Task: estimate the optPBE-vdW result for Si5Sn (space group No. 156).
Answer: C33 161.0 GPa, C44 45.06 GPa, Voigt-Reuss-Hill Poisson ratio ν_VRH 0.218, Vickers hardness HV from an empirical formula 7.569 GPa, isotropic aggregate VP 6.671 km s⁻¹ and polycrystalline transverse sound velocity 4.005 km s⁻¹

Q: What does r2SCAN give for TiGaB (space group No. 187)?
A: The C33 is 251.8 GPa, the C44 is 127.9 GPa, the Voigt-Reuss-Hill Poisson ratio ν_VRH is 0.235, the isotropic aggregate VP is 7.244 km s⁻¹, the polycrystalline transverse sound velocity is 4.262 km s⁻¹ and the ΘD (elastic) is 611.4 K.

Task: estimate the LDA result for Sn2Bi2STe4 (space group No. 164).
Answer: C33 55.80 GPa, C44 38.64 GPa and Voigt-Reuss-Hill Poisson ratio ν_VRH 0.241

Task: estimate the PBEsol result for La2CuZnSi2 (space group No. 187).
Answer: C33 105.0 GPa, C44 49.17 GPa, ħω_p (directional average) 2.698 eV, free-carrier plasma energy in the ab plane 3.147 eV, product of resistivity and electron mean free path, averaged over directions 17.47 10⁻¹⁶ Ω m² and basal-plane ρλ 13.46 10⁻¹⁶ Ω m²

Task: estimate the PBEsol result for CaFe2SiP (space group No. 107).
Answer: C33 162.2 GPa, C44 93.44 GPa, Voigt-Reuss-Hill Poisson ratio ν_VRH 0.205, isotropic aggregate VP 6.977 km s⁻¹, polycrystalline transverse sound velocity 4.249 km s⁻¹ and ΘD (elastic) 576.8 K

Q: What does PBEsol give for Ti6AgSn2 (space group P-62m)?
A: The C33 is 135.5 GPa, the C44 is 72.26 GPa, the Voigt-Reuss-Hill Poisson ratio ν_VRH is 0.335, the isotropic aggregate VP is 5.316 km s⁻¹, the polycrystalline transverse sound velocity is 2.650 km s⁻¹ and the ΘD (elastic) is 338.3 K.

Task: estimate the rVV10 result for NbMo3S2Se6 (space group P3m1).
Answer: C33 57.36 GPa, C44 11.59 GPa and Voigt-Reuss-Hill Poisson ratio ν_VRH 0.263

Task: estimate the HSE06 result for Ti3Al3Si2C4 (space group P-3m1).
Answer: C33 342.2 GPa, C44 19.59 GPa and Voigt-Reuss-Hill Poisson ratio ν_VRH 0.344

Q: What does rVV10 give for TiMo3S5Se3 (space group P3m1)?
A: The C33 is 57.42 GPa, the C44 is 14.55 GPa and the Voigt-Reuss-Hill Poisson ratio ν_VRH is 0.236.

Task: estimate the rVV10 result for SnB2O3Cl2 (space group No. 157).
Answer: C33 115.6 GPa, C44 29.54 GPa and Voigt-Reuss-Hill Poisson ratio ν_VRH 0.294

Task: estimate the PBEsol result for ZrNbVN3 (space group No. 164).
Answer: C33 635.7 GPa, C44 132.6 GPa, Voigt-Reuss-Hill Poisson ratio ν_VRH 0.271, isotropic aggregate VP 8.358 km s⁻¹, polycrystalline transverse sound velocity 4.685 km s⁻¹ and ΘD (elastic) 716.6 K

Task: estimate the PBEsol result for ordered LaTe0.5S0.5 (space group No. 194).
Answer: C33 115.8 GPa, C44 60.57 GPa, Voigt-Reuss-Hill Poisson ratio ν_VRH 0.287, isotropic aggregate VP 4.359 km s⁻¹, polycrystalline transverse sound velocity 2.381 km s⁻¹ and ΘD (elastic) 258.9 K

Task: estimate the PBEsol result for Zr4PtGa (space group No. 97).
Answer: C33 160.6 GPa, C44 43.44 GPa, ħω_p (directional average) 2.755 eV, free-carrier plasma energy in the ab plane 2.070 eV, ħω_p,c 3.768 eV and product of resistivity and electron mean free path, averaged over directions 18.19 10⁻¹⁶ Ω m²

Q: What does PBEsol give for La2Co3Ge (space group R-3m)?
A: The C33 is 208.3 GPa, the C44 is 5.59 GPa and the Voigt-Reuss-Hill Poisson ratio ν_VRH is 0.405.

Task: estimate the HSEsol result for La2ScAg3 (space group No. 123).
Answer: C33 97.58 GPa, C44 28.86 GPa, Voigt-Reuss-Hill Poisson ratio ν_VRH 0.343, isotropic aggregate VP 3.530 km s⁻¹, polycrystalline transverse sound velocity 1.726 km s⁻¹ and ΘD (elastic) 199.3 K

Task: estimate the PBEsol result for Cs2SiCl4Br2 (space group No. 139).
Answer: C33 14.75 GPa, C44 6.91 GPa, Voigt-Reuss-Hill Poisson ratio ν_VRH 0.265, isotropic aggregate VP 2.309 km s⁻¹, polycrystalline transverse sound velocity 1.305 km s⁻¹ and ΘD (elastic) 138.3 K